{"formula": "Ti2Fe2RhPdAl2", "sg": "P-4m2", "xc": "v2-sregTM", "remark": "doubtful", "total magnetic moment per atom [μB per atom]": 0.12}
{"formula": "PuGe2", "sg": "P6/mmm", "xc": "MACE-MPA-0 (machine-learned potential)", "remark": "not the ground state", "enthalpy of formation [eV atom⁻¹]": -0.41}
{"formula": "CdHg3Zn4Se8", "sg": "P3m1", "case": "+1.6% biaxial strain in the (10-10) plane", "xc": "r2SCAN meta-GGA", "cell parameter along the c axis [Å]": 28.03, "crystal density [g/cc]": 6.336, "mean nearest-neighbour (NN) spacing [Å]": 2.539, "shortest Hg nearest-neighbour distance [Å]": 2.649, "longest center-to-vertex distance in the Hg coordination polyhedron [Å]": 2.667, "lattice strain Δd/d_0 of the (10-10) planes [%]": -1.594}
{"formula": "Pd2AgCu3", "sg": "Fddd", "xc": "MACE-MPA-0 (machine-learned potential)", "lowest q = 0 optical phonon frequency ν_opt (minus sign if imaginary) [cm^-1]": 37.46}